DFT results

compound & method & remark & harmonic free energy of adsorption at 10 Pa (200 °C) [eV] & harmonic free energy of adsorption at 10 Pa (300 °C) [eV] & harmonic free energy of adsorption at 10 Pa (400 °C) [eV] \\
\hline
PF$_3$ adsorbed on the Al/Ir termination of IrAl(110) & r2SCAN+rVV10//rev-vdW-DF2 & the same calculation in rev-vdW-DF2 missed its lab check on binding energies & -1.17 & -0.92 & -0.67 \\